DFT results

We ran HSE06 on Li substituting for Zn (site 1 of 4) in Cd4Zn4S7Te (Pm) (1 in 8) and found that its theoretical gap between filled and empty levels is 0.000 eV.
We ran r2SCAN on Mn2FePtNiPd7 (Cm) and found that its volume is 14 Å³/atom.
When a S_O center (site 2 of 4) in FeNbO4 (#12) (on 1 of 24 sublattice sites) is calculated with HLE16 (remark: not the ground state), the net spin moment of the cell is 29.99 μB and the largest spin moment on one atom is 4.025 μB.
When the (010) surface of In4AlP2Sb3 (Cm) (4.4 Å film) is calculated with HISS, the electron affinity is 3.5 eV.